When silver mercury gallium telluride (AgHg<sub>2</sub>GaTe<sub>4</sub>) (I-42m) is calculated with DFT (LDA), the arithmetic mean of the Voigt and Reuss shear moduli is 16.69 GPa, the isotropic Young's modulus in the Voigt–Reuss–Hill (VRH) scheme is 45.03 GPa, the elastic stiffness c11 is 63.76 GPa, the elastic stiffness c12 is 43.03 GPa, the elastic stiffness c13 is 43.14 GPa and the elastic stiffness c33 is 61.78 GPa. We ran hybrid DFT (HSE06) on fluorite-type PtSn<sub>2</sub> (ε<sub>biax</sub> = +1.2% in the (110) plane) and found that its density of states within about 0.2 eV of the Fermi energy is 0.280 states/eV per atom, its mean Fermi velocity ⟨v<sub>F</sub>⟩ is 10.42 10⁵ m/s, its energy relative to the unstrained structure is 3.003 meV atom⁻¹ and its average of the two in-plane principal stresses (tension taken as positive) is 1.845 GPa.